- Sc2TaNbO8 [C2]: r²SCAN+D3(BJ)-ATM electron band mass 2.35 mₑ
- BaZnCuSi [No. 160]: PBEsol Debye temperature (elastic) 273.3 K